First-principles data

Si(001) surface with a 2×1 surface unit cell and H termination, neutral C atom on Si's site, 2.36 nm² surface cell
functional: ωB97M-V//r²SCAN+rVV10
remark: r2SCAN+rVV10 missed its lab check
ΔE_seg (L9 → L1, surface layer), <0 favourable: -0.87 eV
segregation energy from the ninth to the second atomic layer, negative if favourable: -0.48 eV
segregation energy from the ninth to the third atomic layer (between the dimer rows), negative if favourable: 0.47 eV
ΔE(9→3) under a dimer row, negative when favorable: -0.62 eV
E(layer 4, between dimer rows) − E(layer 9): 0.30 eV
energy of the atom in the fourth layer under a dimer row relative to the ninth layer: -0.47 eV

clean germanium (001) 2×1 surface under an equibiaxial in-plane strain of −3.0%, neutral B atom on Ge's site, 1.20 nm² surface cell
functional: r²SCAN+rVV10
remark: this method missed its lab check
ΔE_seg (L9 → L1, surface layer), <0 favourable: 0.55 eV
segregation energy from the ninth to the second atomic layer, negative if favourable: 0.28 eV
segregation energy from the ninth to the third atomic layer (between the dimer rows), negative if favourable: 0.27 eV
ΔE(9→3) under a dimer row, negative when favorable: 0.06 eV
E(layer 4, between dimer rows) − E(layer 9): 0.20 eV
energy of the atom in the fourth layer under a dimer row relative to the ninth layer: -0.17 eV

H-passivated Si(001)-(2×1) with −3.0% biaxial in-plane strain, neutral P atom on Si's site, 2.22 nm² surface cell
functional: RPBE//r²SCAN+rVV10
remark: r2SCAN+rVV10 missed its lab check
ΔE_seg (L9 → L1, surface layer), <0 favourable: 0.28 eV
segregation energy from the ninth to the second atomic layer, negative if favourable: 0.00 eV
segregation energy from the ninth to the third atomic layer (between the dimer rows), negative if favourable: 0.25 eV
ΔE(9→3) under a dimer row, negative when favorable: -0.09 eV
E(layer 4, between dimer rows) − E(layer 9): 0.15 eV
energy of the atom in the fourth layer under a dimer row relative to the ninth layer: -0.07 eV

clean Si(001)-(2×1) surface, neutral Ge atom on Si's site, 2.36 nm² surface cell
functional: HSE06-D3(BJ)//r²SCAN+rVV10
remark: r2SCAN+rVV10 missed its lab check
ΔE_seg (L9 → L1, surface layer), <0 favourable: -0.33 eV
segregation energy from the ninth to the second atomic layer, negative if favourable: -0.02 eV
segregation energy from the ninth to the third atomic layer (between the dimer rows), negative if favourable: -0.04 eV
ΔE(9→3) under a dimer row, negative when favorable: 0.05 eV
E(layer 4, between dimer rows) − E(layer 9): -0.04 eV
energy of the atom in the fourth layer under a dimer row relative to the ninth layer: 0.03 eV

H-covered diamond(001)-2×1, neutral N atom on C's site, 1.01 nm² surface cell
functional: HSE06-D3(BJ)//r²SCAN+rVV10
remark: r2SCAN+rVV10 missed its lab check; a carrier lies partly on the slab's underside; its electronic state is in doubt
ΔE_seg (L9 → L1, surface layer), <0 favourable: -0.54 eV
energy of the atom in the fourth layer under a dimer row relative to the ninth layer: -0.04 eV

H-passivated Si(001)-(2×1) with +3.0% biaxial in-plane strain, neutral In atom on Si's site, 2.51 nm² surface cell
functional: RPBE//r²SCAN+rVV10
remark: r2SCAN+rVV10 missed its lab check
ΔE_seg (L9 → L1, surface layer), <0 favourable: -0.07 eV
segregation energy from the ninth to the second atomic layer, negative if favourable: -0.16 eV
segregation energy from the ninth to the third atomic layer (between the dimer rows), negative if favourable: -0.34 eV
ΔE(9→3) under a dimer row, negative when favorable: 0.25 eV
E(layer 4, between dimer rows) − E(layer 9): -0.20 eV
energy of the atom in the fourth layer under a dimer row relative to the ninth layer: 0.21 eV

Si(001) surface with a 2×1 surface unit cell and H termination, neutral As atom on Si's site, 2.36 nm² surface cell
functional: rev-vdW-DF2//r²SCAN+rVV10
remark: r2SCAN+rVV10 missed its lab check
ΔE_seg (L9 → L1, surface layer), <0 favourable: 0.38 eV
segregation energy from the ninth to the second atomic layer, negative if favourable: 0.01 eV
segregation energy from the ninth to the third atomic layer (between the dimer rows), negative if favourable: 0.11 eV
ΔE(9→3) under a dimer row, negative when favorable: -0.01 eV
E(layer 4, between dimer rows) − E(layer 9): 0.07 eV
energy of the atom in the fourth layer under a dimer row relative to the ninth layer: 0.01 eV

H/Si(001)-(2×1) surface subjected to −1.5% in-plane biaxial strain, neutral Sn atom on Si's site, 2.29 nm² supercell
functional: r²SCAN+rVV10
remark: this method missed its lab check
segregation energy from the ninth atomic layer to the top atomic layer (negative if favourable): -0.19 eV
segregation energy from the ninth atomic layer to the second atomic layer (negative if favourable): -0.18 eV
segregation energy from the ninth atomic layer to the third atomic layer (between the dimer rows) (negative if favourable): -0.26 eV
segregation energy from the ninth atomic layer to the third atomic layer (under a dimer row) (negative if favourable): 0.05 eV
segregation energy from the ninth atomic layer to the fourth atomic layer (between the dimer rows) (negative if favourable): -0.21 eV
segregation energy from the ninth atomic layer to the fourth atomic layer (under a dimer row) (negative if favourable): 0.16 eV

Si(001) surface with a 2×1 surface unit cell and Cl termination, neutral Al atom on Si's site, 2.36 nm² surface cell
functional: HSE06-D3(BJ)//r²SCAN+rVV10
remark: r2SCAN+rVV10 missed its lab check; its electronic state is in doubt
ΔE_seg (L9 → L1, surface layer), <0 favourable: -0.74 eV
segregation energy from the ninth to the second atomic layer, negative if favourable: 0.00 eV
segregation energy from the ninth to the third atomic layer (between the dimer rows), negative if favourable: -0.19 eV
ΔE(9→3) under a dimer row, negative when favorable: 0.14 eV
E(layer 4, between dimer rows) − E(layer 9): -0.12 eV
energy of the atom in the fourth layer under a dimer row relative to the ninth layer: 0.10 eV

H/Si(001)-(2×1) surface subjected to −1.5% in-plane biaxial strain, neutral Sb atom on Si's site, 2.29 nm² supercell
functional: r²SCAN+rVV10
remark: this method missed its lab check; a state is metallic, and so sensitive to the k-mesh
segregation energy from the ninth atomic layer to the top atomic layer (negative if favourable): 0.34 eV
segregation energy from the ninth atomic layer to the second atomic layer (negative if favourable): -0.01 eV
segregation energy from the ninth atomic layer to the third atomic layer (between the dimer rows) (negative if favourable): -0.02 eV
segregation energy from the ninth atomic layer to the third atomic layer (under a dimer row) (negative if favourable): 0.10 eV
segregation energy from the ninth atomic layer to the fourth atomic layer (between the dimer rows) (negative if favourable): -0.07 eV
segregation energy from the ninth atomic layer to the fourth atomic layer (under a dimer row) (negative if favourable): 0.14 eV

Cl-covered Ge(001)-2×1, neutral Sn atom on Ge's site, 1.28 nm² cell
functional: HSE06-D3(BJ)//r²SCAN+rVV10
remark: r2SCAN+rVV10 missed its lab check
ΔE_seg (L9 → L1, surface layer), <0 favourable: -0.22 eV
segregation energy from the ninth to the second atomic layer, negative if favourable: -0.02 eV
segregation energy from the ninth to the third atomic layer (between the dimer rows), negative if favourable: -0.17 eV
ΔE(9→3) under a dimer row, negative when favorable: 0.07 eV
E(layer 4, between dimer rows) − E(layer 9): -0.12 eV
energy of the atom in the fourth layer under a dimer row relative to the ninth layer: 0.10 eV

H-passivated Si(001)-(2×1) with +3.0% biaxial in-plane strain, neutral Ga atom on Si's site, 2.51 nm² surface cell
functional: RPBE//r²SCAN+rVV10
remark: r2SCAN+rVV10 missed its lab check
ΔE_seg (L9 → L1, surface layer), <0 favourable: 0.26 eV
segregation energy from the ninth to the second atomic layer, negative if favourable: 0.08 eV
segregation energy from the ninth to the third atomic layer (between the dimer rows), negative if favourable: -0.15 eV
ΔE(9→3) under a dimer row, negative when favorable: 0.23 eV
E(layer 4, between dimer rows) − E(layer 9): -0.09 eV
energy of the atom in the fourth layer under a dimer row relative to the ninth layer: 0.14 eV